Simulation summary

At the HSE06 on r²SCAN geometries level, an In atom (bonded to 5 O; 3.67 Å from the defect) at interstitial H (charge +1; as a hydroxyl; nearest metals Ga at 2.5 Å, In at 2.7 Å, Zn at 2.7 Å, Zn at 2.7 Å and Zn at 2.9 Å) in In-Ga-Zn oxide (amorphous, 1:1:2 metal atomic ratio) (remark: such values missed their lab check, which had only other elements; a learned potential made the glass) shows a C_Q (e²qQ/h) of ¹¹⁵In of -141 MHz.
At the LAK on r²SCAN geometries level, an In atom (bonded to 6 O; 3.29 Å from the defect) at interstitial H (charge -1; as H on metal; nearest metals In at 1.8 Å, Ga at 2.1 Å, In at 2.7 Å, In at 2.9 Å and In at 3.3 Å) in amorphous In-Ga oxide (In:Ga = 3:1) (remark: such values missed their lab check, which had only other elements; a learned potential made the glass; usually not the lowest form at this charge) shows a C_Q (e²qQ/h) of ¹¹⁵In of -185 MHz.
At the r²SCAN level, an In atom (with a share of the trapped electrons; neighbours O at 2.05, 2.13 and 2.18 Å; nearest metal Ga at 2.58 Å; 2.48 Å from the defect) at an O vacancy holding one H (charge -1; as H on metal; the missing O was bonded to 3 In; nearest metals In at 1.8 Å, In at 2.3 Å, In at 2.5 Å, Zn at 2.9 Å and Ga at 3.0 Å) in In-Ga-Zn oxide (amorphous, 2:3:1 metal atomic ratio) (remark: such values missed their lab check, which had only other elements; a learned potential made the glass; metals trap two of the electrons, and in HSE06 such forms are almost never as stable as charge +1) shows a C_Q (e²qQ/h) of ¹¹⁵In of -353 MHz and an EFG asymmetry parameter η of 0.49.
At the r²SCAN with semicore states level, an In atom (bonded to 4 O at 1.99 to 2.10 Å) in In-Ga-Zn oxide (amorphous, 3:1:1 metal atomic ratio) (quenched structure 6, no defects) (remark: such values missed their lab check, which had only other elements; a learned potential made the glass) shows a C_Q (e²qQ/h) of ¹¹⁵In of -289 MHz.